Simulation summary

Compound & Symmetry & Case & Functional & Electron work function [eV] \\
\hline
Pt2In3 & P-3m1 & (0001) surface & r²SCAN+rVV10 & 4.19 \\
(31$\bar{1}$)-oriented Hf$_2$Mo$_2$C$_3$ surface & No. 12 & - & r2SCAN & 3.77 \\
(10$\bar{1}$7)-oriented Fe$_4$CoAl$_2$ surface & No. 166 & - & r2SCAN & 4.71 \\
CaPd4P2 & P42/mnm & (201) surface & r2SCAN & 4.23 \\
(102)-oriented Ca$_5$Au$_4$ surface & No. 14 & - & r²SCAN+rVV10 & 2.99 \\
TlHfSe2 & R-3m & (0001) surface & r²SCAN+rVV10 & 2.72 \\
(041)-oriented Mn$_2$CoB$_2$ surface & No. 65 & - & r2SCAN & 4.53 \\
VCo & Pm-3m & (111) surface & r2SCAN & 3.62 \\
TaNb12In3 & Pmmm & (101) surface & r2SCAN & 4.21 \\
(150)-oriented orthorhombic WB surface & - & - & r2SCAN & 4.73 \\
(110)-oriented Ca$_2$HoZn$_3$ surface & No. 123 & - & r2SCAN & 3.26 \\
(10$\bar{1}$2)-oriented Zr$_5$Si$_3$N surface & No. 193 & - & r2SCAN & 3.12 \\
(10$\bar{1}$2)-oriented CaHf$_3$N$_4$ surface & No. 194 & - & r2SCAN & 2.90 \\
(110)-oriented Sc$_2$MgGe$_2$ surface & No. 127 & - & r2SCAN & 3.51 \\
Gd2ReC2 & Pnma & (011) surface & r²SCAN+rVV10 & 2.38 \\
(110)-oriented CaCoSi$_2$ surface & No. 63 & without spin polarization & r2SCAN & 2.89 \\
Ca2Pt2Ag & Immm & (101) surface & r2SCAN & 3.07 \\
(103)-oriented Sr$_5$Ti$_5$O$_{13}$ surface & No. 2 & - & r2SCAN & 2.43 \\
(111)-oriented TaNi$_4$P$_2$ surface & No. 136 & without spin polarization & r2SCAN & 4.65 \\
cubic perovskite BaNbO3 & Pm-3m & (210) surface & r2SCAN & 2.13 \\
(023)-oriented Zr$_8$O$_3$N surface & No. 10 & - & r2SCAN & 3.05 \\
(110)-oriented FeIr$_3$ surface & No. 221 & - & r2SCAN & 4.84 \\
SrCu2Si2 & I4/mmm & (112) surface & r2SCAN & 3.86 \\
(103)-oriented BiZr$_2$O$_2$ surface & No. 139 & - & r²SCAN+rVV10 & 3.58 \\
(201)-oriented PtInGe surface & No. 129 & - & r²SCAN+rVV10 & 4.48 \\
(310)-oriented Fe$_8$Ir surface & No. 139 & - & r2SCAN & 4.03 \\
Zr3TiN4 & R-3m & (01-15) surface & r2SCAN & 2.72 \\
Ti6ON2 & P-31m & (2-1-11) surface & r2SCAN & 3.99 \\
(041)-oriented LaAg$_4$Si$_2$ surface & No. 65 & - & r2SCAN & 3.82 \\
(010)-oriented HfTi$_5$C$_3$ surface & No. 12 & - & r2SCAN & 3.48 \\
(210)-oriented Heusler LiNi$_2$Ge surface & - & without spin polarization & r2SCAN & 3.85 \\
(210)-oriented A15 Mo$_3$Ge surface & - & - & r2SCAN & 4.42 \\